Calculations on the (101̄0) facet of Y₂Ni₃Cu in P6₃/mmc (4.4 Å film) with DFT-PBEsol yield a surface energy per unit area of 1.4 J m-2.

Calculations on the (1 0 0) facet of La₅Ir₂Zn₅ in C2/m (5.7 Å film) with HSE12s (remark: doubtful: it includes the strain energy of another functional's geometry) yield a surface energy per unit area of 0.9 J m-2.

With PET-MAD-S 1.6 (machine-learned potential), we obtain for the (1 0 0) facet of CaRhAsF in P4/nmm (10.0 Å film) a surface energy per unit area of 0.9 J m-2.

Calculations on the (1 1 0) facet of Zr₅Rh₄Cu in P4/mmm (7.0 Å film) with HISS (remark: doubtful: it includes the strain energy of another functional's geometry) yield a surface energy per unit area of 1.5 J m-2.